DFT results

## Rh6FeIr (P-6m2), 1/1 superlattice
PBEsol results
density: 13.38 g/cc
mean NN distance: 2.650 angstrom
a-axis lattice constant: 5.367 angstrom
unit-cell edge length c: 4.305 angstrom
average distance from Ir to its 12 nearest neighbors: 2.666 angstrom
average distance from Fe to its 12 nearest neighbors: 2.667 angstrom

## Yb2Eu2Bi2O (I4/mmm), 1/1 superlattice
HSE06 results
remark: 4f moments left out
largest on-site spin moment: 6.723 Bohr magnetons

## SnSeS (P-3m1), 2/2 superlattice
HSE06+D3 results
density: 5.092 g/cc
mean NN distance: 2.628 angstrom
a-axis lattice constant: 3.730 angstrom
unit-cell edge length c: 12.44 angstrom
average distance from Se to its 3 nearest neighbors: 2.676 angstrom
average distance from S to its 3 nearest neighbors: 2.579 angstrom
experiment: SnSeS (CdI2 type (C6), P-3m1): a = 3.716 Å

## SnSe2 (I-42d)
GW (G0W0@r2SCAN) results
energy at which optical absorption first reaches 10 per micrometre: 3.005 eV
R at 589 nm: 21.55 %
n(589 nm): 2.733
absorption index k at 589 nm: 0.000
n(193 nm): 2.046
absorption index k at 193 nm: 1.889
experiment: SnSe2 (P-3m1): refractive index = 2.88 (at 589 nm, least principal value)

## RhPt2Al2 (Cmmm)
MGGAC results
theoretical band-gap energy: 0.00 eV

## ScSbIn2O6 (R3), 1 + 1 superlattice
OFR2 results
remark: doubtful
hole eff. mass (directional harmonic avg.): 2.717 m_0

## Cu3FeSe4 (P-43m)
HSE06 results
DOS near E_F (about ±0.4 eV): 0.361 states/eV per atom
spin polarization ratio near the Fermi energy: 76.53 %
largest on-site spin moment: 3.530 Bohr magnetons

## Ta2Ti2WRu3 (P4mm), 2/2 superlattice
PBEsol results
E_f: -0.44 eV per atom